Calculated properties

crystal & space group & system & method & calculated widest gap near the Fermi level [eV] & calculated gap between filled and empty levels [eV] \\
\hline
MgZnSeTe & R3m, #160 & arsenic on the selenium site (AsSe), 1 in 7 & hybrid DFT (HSE06) & 2.459 & 0.000 \\